Formula, Symmetry, Functional, Heat of formation [eV atom⁻¹]
Cs3AlP2, C2/m, r2SCAN+rVV10, -0.59
copper silicide Cu2Si, I4/mmm, r²SCAN, 0.05
Ag1 Al1 O8 Si3, P-1, HSE06, -2.65
BaLa12Sn2MoO24, P-1, r²SCAN, -3.21